Calculations on the gas-phase dissociative ionization e⁻ + SbEtCl2 → SbEtCl⁺ + Cl + 2 e⁻ with r²SCAN-D4//ωB97X-D3(BJ) (remark: not checked against measurements) yield a thermochemical threshold energy at 0 K of 11.30 eV.
Calculations on gaseous CoH(CO)4 (name: tetracarbonylhydridocobalt) with PBE0-D3(BJ)//ωB97X-D3(BJ) (remark: not checked against measurements; the double hybrid and the other functionals disagree) yield a vertical ionization energy of 8.71 eV, an adiabatic ionization energy of 7.99 eV and an adiabatic electron affinity (the anion is rearranged) of 0.73 eV.
With r²SCAN+rVV10, we obtain for the reaction [C5H9O2]* + MoCl5 → Cl* + [C5H9O2]MoCl4* at a full inhibitor layer of pivalic acid (bound by tBuCOOH → C5H9O2* + ½ H2; 3.9 per nm²) on bare (100) face of TiN (supercell area of 1.78 nm²) (remark: not checked against measurements; from a constrained structure, not a true saddle; the adsorbed precursor is ionized, so this holds only at about one per cell; the reference layer relaxed to a lower form) an activation barrier (from the adsorbed state) of 3.58 eV.
With transition-state theory on HSE06-D3(BJ)//r²SCAN+rVV10, we obtain for butanethiol adsorbed on NH₂/NH-terminated amorphous Si₃N₄ (4.3 NH₂/nm², 4.3 NH/nm²) (at a gas pressure of 10 Pa, in a 1.16 nm² simulation cell) (remark: not checked against measurements; one patch of a glass that a learned potential made; the slab has a lower form) a log10 of the equilibrium fractional coverage by the intact molecule, ignoring reactions (250 °C) of -5.5.
With HSE06 ΔSCF on r²SCAN geometries, we obtain for a Hf dopant on an In site adjacent to a Hf dopant on an In site (Hf(In)–Hf(In)) in indium gallium zinc oxide (InGaZnO₄) (P2/m, monoclinic) (Ga and Zn ordered in rows, charge +2, on the In site with 6 O at 2.17 to 2.23 Å, atom: Hf with 7 O at 2.08 to 2.30 Å, part of the defect) (remark: such values missed their lab check, which had only other elements; the frozen core may make Hf's shifts 10 to 20% too large) a core-level Hf 4f binding-energy shift (relative to Hf on Ga's site at charge +1) of 0.61 eV.
Calculations on a free pair of neutral barium atoms (lowest state identified, atoms colliding head-on, vs. initial relative kinetic energy) with scalar-relativistic r²SCAN (remark: not checked against measurements) yield a distance of closest approach (at 1 eV) of 2.604 Å, a distance of closest approach (at 3 eV) of 2.375 Å, a distance of closest approach (at 10 eV) of 2.066 Å, a distance of closest approach (at 30 eV) of 1.743 Å, a distance of closest approach (at 100 eV) of 1.376 Å and a distance of closest approach (at 300 eV) of 1.042 Å.
Calculations on a surface O atom (bonded to 2 Hf; 0.2 Å below the surface's top heavy atom; one of 4 alike) of fluorinated monoclinic HfO2(001), with 7.6 bridging F per nm² with HSE06 ΔSCF on r²SCAN+rVV10 geometries (remark: its lab check passed, but had no case like this; one of several forms of this termination; the surface is metastable, as it has a lower form) yield a core-level O 1s binding energy (from the vacuum level, calibrated to one measured line) of 535.69 eV and a core-level O 1s binding-energy shift (relative to the substrate's own line) of -0.79 eV.
With B2GP-PLYP-D3(BJ)//ωB97X-D3(BJ), we obtain for the gas-phase dissociative electron attachment e⁻ + Sn(OEt) → Sn⁻ + OEt (remark: not checked against measurements; a structure keeps a stray imaginary mode) a thermochemical threshold energy at 0 K of 2.09 eV.